Computed values

r2SCAN predicts that Mg₂HfRh₄Sn (#123) has a Hf 5d contribution to N(EF) in states per eV per Hf atom of 0.23, a Rh 4d contribution to N(EF) in states per eV per Rh atom of 0.30, a Sn 5s contribution to N(EF) in states per eV per Sn atom of 0.023 and a Sn 5p contribution to N(EF) in states per eV per Sn atom of 0.29. r2SCAN+rVV10 gives SrBi₅ (#65) a bare intraband plasma frequency ħω_p of 5.15 eV, a smallest principal value of unscreened ħω_p of 4.88 eV, a lowest plasmon frequency of 14.08 eV, a localised surface plasmon Q factor (−ε1/ε2) for 633 nm light of 0.56, a solar absorptance αs (opaque) of 25 % and a luminous transmittance T_lum for a 10 nm thin film of 15 %. r2SCAN gives AlHf₄S₈ (#216) an average volume of aluminum atoms by Bader partitioning of 5.8 Å3, an average volume of hafnium atoms by Bader partitioning of 12.8 Å3 and an average volume of sulfur atoms by Bader partitioning of 26.8 Å3. r2SCAN+U gives GaCrWO₆ (#102) a Néel temperature TN of 5.6 K, a TMF of 8.2 K, a ΘCW of -16 K, an energy span of the magnon dispersion of 1.6 meV and a speed of the fastest magnons of 0.76 km s⁻¹. r2SCAN+U predicts that Li₂MnV(PO₄)₂(OH)₂ (#2) has a size of the Mn NMR quadrupolar coupling CQ of 34.6 MHz, a highest Mn NQR frequency of 9.35 MHz, a V-site Vzz of -8.89 ×10²¹ V/m², an electric field gradient asymmetry η at the vanadium nucleus of 0.56, a size of the V NMR quadrupolar coupling CQ of 11.2 MHz and a highest V NQR frequency of 2.32 MHz. r2SCAN gives La₂RhGa₃ (#69) an E_form of -0.78 eV/atom. r2SCAN predicts that MnCuAu₂ (#225) has a DOS at EF of 0.30 per eV per atom. r2SCAN+U predicts that Sr2PuRuO6 (P21/c) has an E_hull of 38 meV atom⁻¹ and a ρ of 7.36 g/cm3.